First-principles data

[r²SCAN ΔSCF] amorphous In-Ga-Zn oxide (In:Ga:Zn = 10:1:1), O atom (of those within 4 Å) whose 1s level changes most at an O vacancy (charge 0) (remark: not checked against measurements; a learned potential made the glass; some sites may ionize in a larger cell; some sites aren't minima in HSE06; some sites include a lasting rearrangement of the glass): average O 1s chemical shift from the mean oxygen binding energy in the defect-free film (26 sites) = 0.06 eV, O 1s core-level binding energy shift relative to the O average in the defect-free film (minimum over 26 sites) = -0.57 eV, O 1s chemical shift with respect to the average O 1s binding energy in the defect-free film, highest of 26 sites = 0.66 eV, O 1s binding energy shift scatter (1σ, 26 sites) = 0.36 eV, average O 1s BE shift for the 4 sites with 2 In and 1 Ga nearest neighbors (vs. the O mean in the defect-free film) = 0.20 eV, O 1s BE shift vs. the defect-free film's O mean (average of the 6 sites with 3 In as bonded neighbors) = -0.19 eV
[HSE06 ΔSCF on r²SCAN+rVV10 geometries] bare amorphous InGaZnO4, surface O atom (bonded to Ga and In, and to In of the adsorbate; 0.1 Å below the adsorbate-free surface's top heavy atom) beside adsorbed InCp (with a ligand detached from its metal), coverage 0.86 per nm² (remark: its lab check passed, but had no case like this; one small patch, and a learned potential made the glass; partly dissociated, with a bond stretched by over 18%): binding energy offset of the oxygen 1s photoemission peak from the substrate's own peak = 0.22 eV
[HSE06 ΔSCF on r²SCAN geometries] amorphous In-Ga-Zn-O (In:Ga:Zn = 5:1:6), O atom (neighbours Zn at 1.96 Å (which has 4 O), Zn at 1.98 Å (4 O), Zn at 2.03 Å (4 O), In at 2.20 Å (5 O); 2.44 Å from the defect) at an O vacancy (charge 0; the missing O was bonded to 2 In and 2 Zn; nearest metals In at 1.6 Å, In at 1.9 Å, Zn at 2.3 Å, Zn at 2.7 Å and Zn at 2.9 Å) (remark: not checked against measurements; a learned potential made the glass): XPS chemical shift ΔEb of the O 1s level relative to its mean in the defect-free film = 0.54 eV
[r²SCAN ΔSCF on HSE06 geometries] amorphous HfO2 film on amorphous In3GaZn2O8, O atom (bonded to 3 Hf at 2.03 to 2.12 Å; 2.4 Å from the defect's centre; 3.2 Å into the amorphous HfO2 from the interface) at an O vacancy (charge 0; 5.5 Å into the amorphous HfO2 from the interface) in a stack (remark: atoms' shifts narrowly missed their lab check; one small model of the interface): core-level shift (CLS) of O 1s from its mean binding energy inside the pristine (defect-free) amorphous HfO2 = -0.07 eV